Computed values

According to HSE06 on r2SCAN geometries, an O atom (bonded to 1 In, 1 Ga and 1 Zn; 2.74 Å from the defect) at interstitial H (charge -1; as H on metal; nearest metals Zn at 1.6 Å, In at 2.0 Å, Ga at 2.9 Å, Ga at 3.1 Å and In at 3.3 Å) in low-density non-crystalline InGaZnO4 (mass density 5.24 g/cm³) (remark: such values missed their lab check; a learned potential made the glass; usually not the lowest form at this charge) has a ¹⁷O NMR quadrupolar coupling parameter C_Q of 6.04 MHz.
According to HSE06 on r2SCAN geometries, an O atom (bonded to 1 In and 2 Zn at 1.90 to 2.10 Å) in a-In–Ga–Zn–O with cation ratio In:Ga:Zn = 1:1:4 (defect-free, quenched sample 1) (remark: such values missed their lab check; a learned potential made the glass) has a ¹⁷O NMR quadrupolar coupling parameter C_Q of 3.76 MHz.
According to LAK on r2SCAN geometries, an O atom (bonded to 3 In and 1 Zn; 2.72 Å from the defect) at an O vacancy holding one H (charge -1; as H on metal; the missing O was bonded to 4 In; nearest metals In at 1.9 Å, In at 2.2 Å, In at 2.3 Å, In at 2.7 Å and Zn at 2.9 Å) in amorphous In-Zn-O with In:Zn = 1:2 (remark: such values missed their lab check; a learned potential made the glass; it may ionize in a larger cell; metals trap two of the electrons, and in HSE06 such forms are almost never as stable as charge +1; the sign means little, as η is near 1) has a ¹⁷O NMR quadrupolar coupling parameter C_Q of 2.76 MHz.
According to r2SCAN with semicore states, an O atom (bonded to 3 Ga at 1.87 to 1.93 Å) (the higher in coupling of 2 such) in Ga2O3 in the amorphous state (defect-free, quenched sample 1) (remark: such values missed their lab check; a learned potential made the glass) has a ¹⁷O NMR quadrupolar coupling parameter C_Q of 6.72 MHz.
According to HSE06 on r2SCAN geometries, an O atom (bonded to 1 In, 2 Ga and 1 Zn at 1.92 to 2.26 Å) in a-In–Ga–Zn–O with cation ratio In:Ga:Zn = 2:2:1 (defect-free, quenched sample 2) (remark: such values missed their lab check; a learned potential made the glass) has a ¹⁷O NMR quadrupolar coupling parameter C_Q of -2.56 MHz.
At the HSE06 on r2SCAN geometries level, an O atom (bonded to 2 In and 2 Zn at 2.02 to 2.39 Å) in a-In–Ga–Zn–O with cation ratio In:Ga:Zn = 3:1:2 (defect-free, quenched sample 5) (remark: such values missed their lab check; a learned potential made the glass) shows a ¹⁷O NMR quadrupolar coupling parameter C_Q of 4.54 MHz.
According to DFT-r2SCAN, an O atom (bonded to 3 Ga at 1.85 to 2.01 Å) in a-In–Ga–Zn–O with cation ratio In:Ga:Zn = 1:2:1 (defect-free, quenched sample 3) (remark: such values missed their lab check; a learned potential made the glass) has a ¹⁷O NMR quadrupolar coupling parameter C_Q of 5.41 MHz and a η (EFG) of 0.64.
According to HSE06 on r2SCAN geometries, an O atom (bonded to 4 Ga; 3.31 Å from the defect) at interstitial H (charge -1; as a hydroxyl; nearest metals Ga at 2.3 Å, Ga at 2.4 Å, Ga at 2.4 Å, Ga at 2.9 Å and Ga at 3.0 Å) in amorphous Ga-Zn-O with Ga:Zn = 5:1 (remark: such values missed their lab check; a learned potential made the glass; metals trap two of the electrons, and in HSE06 such forms are almost never as stable as charge +1; the sign means little, as η is near 1) has a ¹⁷O NMR quadrupolar coupling parameter C_Q of 2.98 MHz.
At the r2SCAN with semicore states level, an O atom (bonded to 1 In, 2 Ga and 1 Zn at 1.86 to 2.17 Å) in amorphous In-Ga-Zn oxide (In:Ga:Zn = 4:2:3) (defect-free, quenched sample 1) (remark: such values missed their lab check; a learned potential made the glass) shows a ¹⁷O NMR quadrupolar coupling parameter C_Q of 2.96 MHz.
At the DFT-r2SCAN level, an O atom (neighbours Zn at 1.93 Å (which has 4 O), In at 2.18 Å (5 O), In at 2.22 Å (5 O), In at 2.44 Å (6 O); 2.55 Å from the defect) at interstitial H (charge -1; as H on metal; nearest metals In at 1.9 Å, In at 2.1 Å, In at 3.6 Å, In at 3.7 Å and In at 3.8 Å) in amorphous In-Zn-O with In:Zn = 2:1 (remark: such values missed their lab check; a learned potential made the glass; usually not the lowest form at this charge) shows a ¹⁷O NMR quadrupolar coupling parameter C_Q of -3.00 MHz and a η (EFG) of 0.82.
According to HSE06 on r2SCAN geometries, an O atom (bonded to 2 In and 1 Ga; 2.68 Å from the defect) at an O vacancy (charge +2; the missing O was bonded to 2 In and 2 Ga; nearest metals Ga at 2.2 Å, In at 2.3 Å, In at 2.5 Å, Ga at 2.8 Å and Zn at 3.3 Å) in a-In–Ga–Zn–O with cation ratio In:Ga:Zn = 4:1:1 (remark: such values missed their lab check; a learned potential made the glass; includes a lasting rearrangement of the glass) has a ¹⁷O NMR quadrupolar coupling parameter C_Q of 3.37 MHz.
At the r2SCAN with semicore states level, an O atom (bonded to 2 In and 2 Zn at 2.01 to 2.28 Å) in a-In–Ga–Zn–O with cation ratio In:Ga:Zn = 2:1:2 (defect-free, quenched sample 1) (remark: such values missed their lab check; a learned potential made the glass) shows a ¹⁷O NMR quadrupolar coupling parameter C_Q of 3.66 MHz.
At the DFT-r2SCAN level, an O atom (bonded to 2 In and 2 Zn; 3.64 Å from the defect) at interstitial H (charge -1; as H on metal; nearest metals Zn at 1.7 Å, Zn at 1.8 Å, Zn at 2.5 Å, Zn at 2.6 Å and Zn at 3.0 Å) in amorphous In-Zn oxide (In:Zn = 1:3) (remark: such values missed their lab check; a learned potential made the glass; usually not the lowest form at this charge; includes a lasting rearrangement of the glass; the sign means little, as η is near 1) shows a ¹⁷O NMR quadrupolar coupling parameter C_Q of -2.87 MHz and a η (EFG) of 0.94.
At the LAK on r2SCAN geometries level, an O atom (bonded to 1 In, 1 Ga and 1 Zn; 2.57 Å from the defect) at interstitial H (charge -1; as H on metal; nearest metals Ga at 1.7 Å, Zn at 2.0 Å, Zn at 2.4 Å, Zn at 2.8 Å and Zn at 3.2 Å) in a-In–Ga–Zn–O with cation ratio In:Ga:Zn = 2:1:3 (remark: such values missed their lab check; a learned potential made the glass; usually not the lowest form at this charge) shows a ¹⁷O NMR quadrupolar coupling parameter C_Q of 3.54 MHz.
According to HSE06 on r2SCAN geometries, an O atom (bonded to 1 In and 3 Zn; 3.03 Å from the defect) at an O vacancy holding two H (charge 0; as two H on metals; the missing O was bonded to 2 In and 1 Ga; nearest metals In at 1.8 Å, Ga at 1.8 Å, In at 2.3 Å, Ga at 3.1 Å and Ga at 3.2 Å) in a-In–Ga–Zn–O with cation ratio In:Ga:Zn = 1:3:2 (remark: such values missed their lab check; a learned potential made the glass) has a ¹⁷O NMR quadrupolar coupling parameter C_Q of -3.03 MHz.
According to DFT-r2SCAN, an O atom (bonded to 1 In and 3 Zn; 3.08 Å from the defect) at interstitial H (charge -1; as H on metal; nearest metals Ga at 1.8 Å, In at 2.1 Å, Zn at 2.6 Å, Zn at 2.7 Å and In at 3.0 Å) in a-In–Ga–Zn–O with cation ratio In:Ga:Zn = 2:1:1 (remark: such values missed their lab check; a learned potential made the glass; usually not the lowest form at this charge; the sign means little, as η is near 1) has a ¹⁷O NMR quadrupolar coupling parameter C_Q of -3.35 MHz and a η (EFG) of 0.93.